We ran PET-MAD-S 1.6 (machine-learned potential) on Ti5Al2C3 (R-3m) (-1% uniaxial strain along [0001]) and found that its strain energy is 1.136 meV/atom and its uniaxial stress (+ tensile, − compressive) is -2.734 GPa.
When monoclinic HfTaNbN3 (P2_1/m) (-1.6% [100] uniaxial strain) is calculated with GGA-PBEsol, the longest Ta–X distance (X = first-shell neighbor) is 2.233 angstrom and the average lateral strain is 0.488 %.
We ran GFN1-xTB (tight binding) on ZrTi3O8 (C2/m) (at 12 GPa) and found that its volume per atom is 9.0 Å³/atom.
When 2H-silicon carbide (P = 10 GPa) is calculated with GGA-PBE, the relative volume variation is -4.221 %.
When stannite copper cadmium germanium selenide ((110) biaxial strain, ε = +1.5%) is calculated with PET-OMAD-S (machine-learned potential), the strain energy is 3.281 meV/atom and the mean in-plane stress σ_∥ (positive = tensile) is 1.539 GPa.
We ran r²SCAN on monoclinic Hf3TiNb2N6 (C2/m) (-1.5% [001] uniaxial strain) and found that its unit-cell parameter a is 13.74 angstrom, its lattice parameter b is 3.166 angstrom, its lattice constant c is 6.192 angstrom, its mass density is 10.83 g cm⁻³, its mean nearest-neighbor separation is 2.186 angstrom and its shortest Hf–neighbor distance in the first coordination shell is 2.155 angstrom.
When HfZr6TiN8 (P2/m) (-1.5% uniaxial strain along [010]) is calculated with r²SCAN, the calculated energy gap is 0.00 eV.
We ran SevenNet-0 (machine-learned potential) on monoclinic TiSiO4 (titanium orthosilicate) (P2) (+0.75% [010] uniaxial strain) and found that its volume per atom is 17.0 Å³/atom.
We ran PET-OMat-S (machine-learned potential) on B2NP (P-4m2) (Pm order with 67% unlike pairs) and found that its relative energy E_rel (reference: R3m ordering) is -10.40 meV/atom.
We ran HSE on tetragonal SnSi4C5 (I-4m2) (sheared by +1.8% between the [100] and [001] axes) and found that its calculated direct band gap is 2.083 eV.
We ran Stillinger-Weber (force field) on Hg3SeTe2 (P3m1) and found that its c44 is 13.99 GPa, its Hill-averaged Poisson ratio is 0.345, its v_L (polycrystal) is 2.840 km/s, its transverse elastic wave velocity in the polycrystal is 1.380 km/s and its Debye temperature Θ_D from the average sound velocity is 145.7 K.
When hexagonal GeSiO4 (P6_3) ((0001) biaxial strain, ε = -1%) is calculated with rigid-ion Morse (force field), the volume per atom is 18.6 Å³/atom.